crystal	space group	case	functional	remark	energy of substitution [eV]
hexagonal ZrPd6Si4	P-6m2, No. 187	Pt replacing Pd (Pt_Pd) (11-fold site), 1 in 36	SCAN+rVV10	doubtful: it includes the strain energy of another functional's geometry	-0.32